Simulation summary

compound, space group, case, method, result
Ni3Cu3Al2, "P3m1, #156", "Pd dopant on a Ni site (next to 12 Ni), 16.7% Pd", GGA-PBEsol, density of states within about 0.4 eV of the Fermi level 0.804 states/eV per atom; spin polarisation near the Fermi level -26.18 %; net spin moment of the cell 1.819 μB; largest spin moment on one atom 0.598 μB
Zr2CrIr2CuAl2, "P-4m2, #115", -, BEEF-vdW, density of states within about 0.4 eV of the Fermi level 0.475 states/eV per atom; spin polarisation near the Fermi level 1.04 %; largest spin moment on one atom 2.688 μB
Sr2Zn3Al4Si, P-4m2, -, WC, density of states within about 0.4 eV of the Fermi level 0.320 states/eV per atom
Pd12CuSn3, "P4/mmm, #123", "Ge dopant on a Sn site (site 1 of 2), 1 in 6", GGA-PBEsol, density of states within about 0.4 eV of the Fermi level 0.674 states/eV per atom
TaNb7N4, "P3m1, #156", "neutral antisite Nb on the Ta sublattice, 48-atom cell", optB88-vdW, density of states within about 0.4 eV of the Fermi level 0.435 states/eV per atom
CaNi4Sn6, "I-42m, #121", -, optB88-vdW, density of states within about 0.4 eV of the Fermi level 0.547 states/eV per atom
HfZn3Ga3, "R-3m, #166", -, DFT-LDA, density of states within about 0.4 eV of the Fermi level 0.295 states/eV per atom
Sc4BiSe2, "P21/m, #11", "Sb dopant on a Bi site, 1 in 4", HISS, density of states within about 0.4 eV of the Fermi level 0.428 states/eV per atom